First-principles data

monoclinic ZrO2 (space group P2_1/c), point defect Pt_Zr, net spin 1 μB at charge -3 and 0 μB at charge -4, in a metastable form at charge -3 by DD-r2SCAN (remark: it has rearranged away from the named sites; one charge is never the lowest (negative U); the host also self-traps holes; such barriers missed their lab check, and real ones can be far lower) → ΔEb for h⁺ capture (Marcus), initial charge state -4 1.25 eV